Relaxed structures from a DFT study of an O vacancy near the interface of HfO2/SiO2 on Si(110)

They can include metastable forms and reference structures, such as a clean host or a free molecule. Learned potentials proposed many of the starting structures, and made any amorphous part.

A reaction's end (H5Hf34O129Si122, charge +1), relaxed in HSE06:
290
Lattice="10.8885 0 0 0 11.549 0 -0.6497 0.8591 35.8661" pbc="T T T"
Si 2.406 5.854 0.194
Si 8.024 5.999 0.296
Si 1.182 7.907 0.335
Si 6.72 7.976 0.274
Si 2.552 9.859 0.264
Si 7.914 10.038 0.346
Si 6.771 3.96 0.359
Si 6.512 0.379 0.535
Si 8.116 2.049 0.531
Si 2.596 2.136 0.483
Si 1.244 0.224 0.572
Si 1.119 3.941 0.557
Si 3.937 5.964 2.093
Si 5.315 7.908 2.193
Si 3.9 9.8 2.232
Si 5.361 4.068 2.278
Si 9.345 5.981 2.285
Si 10.726 7.919 2.293
Si 9.337 9.857 2.275
Si 5.191 0.207 2.41
Si 9.447 2.101 2.432
Si 3.941 2.18 2.388
Si 10.774 0.172 2.459
Si 10.702 4.058 2.459
Si 2.599 5.99 4.118
Si 6.65 0.188 4.249
Si 6.67 4.075 4.228
Si 8.015 5.999 4.217
Si 1.198 7.895 4.212
Si 6.627 7.895 4.168
Si 2.577 9.797 4.202
Si 8.001 9.811 4.214
Si 1.257 0.188 4.31
Si 7.992 2.122 4.267
Si 2.549 2.161 4.275
Si 1.216 4.093 4.315
Si 5.293 4.068 6.131
Si 3.923 5.984 6.094
Si 9.369 5.993 6.143
Si 5.288 7.896 6.1
Si 3.945 9.818 6.128
Si 9.368 9.816 6.143
Si 5.287 0.204 6.151
Si 10.729 0.198 6.162
Si 3.944 2.142 6.159
Si 9.377 2.134 6.183
Si 10.73 4.073 6.225
Si 10.748 7.899 6.15
Si 1.238 0.201 8.028
Si 7.997 5.991 8.044
Si 6.619 7.897 8.03
Si 6.641 0.212 8.067
Si 2.582 2.139 8.075
Si 8.008 2.137 8.107
Si 1.219 4.056 8.143
Si 6.647 4.059 8.053
Si 2.586 5.971 8.062
Si 1.239 7.91 8.058
Si 2.593 9.829 8.064
Si 7.983 9.817 8.06
Si 9.427 6.005 9.904
Si 5.255 7.894 9.95
Si -0.178 11.74 9.866
Si 3.9 2.147 10.024
Si 9.414 2.13 10.014
Si 5.315 4.037 9.991
Si 3.924 5.94 10.023
Si -0.129 7.928 9.961
Si 3.919 9.836 10.028
Si 9.364 9.828 9.965
Si 5.274 11.764 9.978
Si -0.154 4.079 10.071
Si 6.871 4.033 11.777
Si 8.106 6.005 11.796
Si 6.721 7.887 11.768
Si 1.128 11.748 11.755
Si 2.378 2.182 11.856
Si 1.253 7.878 11.866
Si 8.039 9.837 11.92
Si 6.673 11.779 11.853
Si 8.113 2.067 11.977
Si 2.547 5.948 11.973
Si 2.524 9.856 11.961
Si 1.034 4.079 12.129
Si 5.39 4.117 13.495
Si 5.157 0.439 13.608
Si 3.856 2.357 13.595
Si 5.397 8.015 13.656
Si 4.099 9.923 13.732
Si -0.141 11.727 13.696
Si 4.084 6.022 13.765
Si 9.295 6.003 13.806
Si -0.073 7.796 13.766
Si 9.492 9.697 13.812
Si 9.212 1.914 14.115
Si 10.457 4 14.159
O 1.219 11.88 14.675
H 5.866 0.695 14.864
H 8.31 6.221 14.903
O 6.351 8.322 14.963
O 3.333 2.808 15.137
O 5.675 3.994 15.168
O 0.825 7.833 15.181
O 3.538 5.509 15.274
O 8.757 9.337 15.258
O 8.224 1.493 15.408
O 3.837 9.678 15.358
O 0.276 4.231 15.672
Si 4.155 4.074 15.799
Si 7.284 9.223 15.907
O 6.851 10.776 16.107
Si 1.26 11.549 16.237
O 0.416 10.181 16.404
Si 7.586 0.588 16.61
Si 0.897 8.646 16.558
Si 3.431 9.899 16.878
O 2.707 11.349 16.912
O 0.552 1.171 17.038
Si -0.059 4.512 17.21
O 2.386 8.689 17.199
O 7.217 8.491 17.34
O 4.123 3.98 17.408
O 9.478 5.393 17.401
O 6.463 1.37 17.52
O 8.757 11.692 17.648
O -0.094 8.046 17.663
O 1.163 5.252 18.002
O 10.505 3.195 18.086
O 4.511 9.908 18.09
Si 0.523 1.926 18.431
O 7.066 5.897 18.603
Si 8.651 5.738 18.718
Si 6.434 1.769 19.091
O 1.975 2.273 19.107
Hf 6.857 7.925 19.14
O 9.004 7.301 19.213
Si 10.493 8.009 19.222
O 7.13 3.19 19.279
Hf 3.731 3.726 19.265
Hf 9.095 11.135 19.479
O -0.111 1.007 19.646
Si 1.327 5.586 19.599
Si 4.218 9.486 19.642
O 4.778 7.914 19.666
O 4.908 2.007 19.762
O 2.939 5.552 19.876
O 0.684 7.045 19.94
O 7.689 9.632 19.859
O 7.225 0.633 19.978
O 10.355 9.439 19.972
O 8.929 4.924 20.088
O 2.728 9.787 20.136
O 0.593 4.475 20.496
Hf 6.901 4.531 20.701
O 5.21 10.138 20.737
O 6.621 6.651 20.996
Hf 1.545 1.396 21.097
O 2.933 3.136 21.213
Hf 4.473 6.652 21.403
O 9.012 11.281 21.521
Hf 6.898 10.749 21.59
O 3.173 0.524 21.728
H 2.745 3.896 21.8
Hf 10.048 4.705 21.917
Hf 4.616 2.095 22
O 6.377 3.066 22.026
O 3.075 7.957 22.031
O 0.721 11.205 21.971
O 9.524 7.392 22.095
Hf 2.485 9.979 22.138
Hf 9.951 9.406 22.215
O 8.02 5.013 22.526
O 7.777 9.17 22.544
O 5.649 12.019 22.626
O 9.451 2.913 22.697
O 3.349 5.514 22.737
O 1.013 2.156 22.827
Hf 7.695 7.087 22.809
O 0.925 8.779 22.917
O 0.506 5.527 23.001
O 5.584 7.394 23.093
Hf 10.101 0.887 23.259
Hf 1.743 6.971 23.453
O 3.738 2.901 23.682
Hf 7.571 2.952 23.75
O 3.781 10.025 23.748
O 8.218 1.025 23.878
O 9.753 10.486 23.866
O 5.961 4.684 24.45
Hf 4 4.874 24.541
Hf 4.876 8.491 24.626
O 6.289 10.111 24.607
Hf 4.98 11.678 24.597
O 8.314 6.726 24.744
O 6.032 1.889 24.785
Hf 1.904 2.286 24.764
O 3.339 7.07 24.775
O 0.192 1.142 25.008
O 3.142 0.78 25.257
O 2.095 4.27 25.271
O 0.692 6.796 25.35
Hf 8.277 10.495 25.44
O 7.942 3.532 25.643
Hf 7.134 5.45 26.027
O 5.841 7.084 25.99
O 9.709 9.183 25.988
Hf 9.8 7.307 26.116
O 8.901 11.994 26.464
O 4.503 9.231 26.59
O 5.276 11.805 26.638
Hf 6.427 2.348 26.742
O 3.883 5.419 26.655
Hf 1.741 5.667 26.826
O 1.597 2.04 26.89
O 7.354 9.81 27.082
Hf -0.094 12.061 27.061
O 4.401 2.561 27.208
O 8.578 6.13 27.32
Hf 3.25 0.798 27.43
O 6.217 4.277 27.407
O 1.736 10.833 27.379
Hf 4.451 7.336 27.476
O 0.14 4.658 27.577
O 2.443 7.542 27.592
Hf 5.713 10.198 27.934
O -0.113 7.392 27.964
Hf 1.111 9.035 28.276
Hf 4.395 4.181 28.444
O 6.84 1.649 28.505
O -0.429 1.755 28.48
O 2.455 4.542 28.474
O -0.498 10.448 28.484
Hf 1.028 3.041 28.729
O 5.333 8.501 28.941
Hf 9.76 5.667 28.994
O 4.891 6.062 29.037
O 4.292 11.434 29.011
O 2.632 1.822 29.264
O 8.044 11.296 29.644
O 8.249 4.614 29.732
Si 9.508 10.646 29.846
Si 7.317 1.16 29.958
O 0.19 4.355 30.137
O 1.739 8.942 30.071
O 4.674 3.292 30.329
O 9.212 9.183 30.354
Hf 4.106 1.136 30.606
O 8.337 2.191 30.633
O 9.715 6.756 30.632
Hf 5.349 7.216 30.659
O 6.031 0.902 30.888
O -0.476 11.495 30.868
O 7.21 7.568 31.038
Si 8.17 3.738 31.08
Si 8.772 7.913 31.221
O 3.982 8.395 31.379
Si 2.389 8.48 31.502
O 0.422 2.32 31.609
Si 0.051 3.903 31.711
Si 5.189 4.038 31.734
O 4.832 5.586 31.712
O 6.786 3.896 31.881
O 1.794 7.035 31.914
Si -0.22 0.906 32.127
O 9.389 4.086 32.108
O 3.307 11.761 32.126
O 1.106 4.657 32.664
O 1.982 9.517 32.653
O 4.428 3.095 32.828
O 8.988 8.325 32.764
O 9.294 1.123 32.939
Si 2.283 11.024 33.143
O 0.878 11.803 33.09
Si 1.287 6.194 33.191
O -0.186 6.615 33.66
Si 9.584 7.675 34.097
Si 8.978 1.152 34.519
Si 4.366 3.058 34.464
O 2.269 6.415 34.477
O 2.742 10.929 34.7
O 8.169 2.494 34.941
O 2.825 3.072 34.943
O 5.135 4.408 34.949
O 8.425 6.889 34.895
H 5.171 8.806 34.947
O 8.188 11.335 34.904
O 5.048 1.692 35.012
O -0.613 8.825 34.999
O -0.486 1.24 35.232
H -0.473 4.63 35.283
